PtZnLa2O6 (R-3, rhombohedral) by HSE06 -> calculated band gap 3.45 eV
SrSn3S4 (Cm) by HSE06 -> calculated band gap 1.70 eV
cadmium diiodide (P42/nmc, tetragonal) by r2SCAN+rVV10 -> calculated band gap 2.57 eV; vs observed: CdI2 (phase not stated): band gap 3.5 eV
B1 rubidium chloride by HSE06 -> calculated band gap 6.35 eV; vs observed: band gap 8.3 eV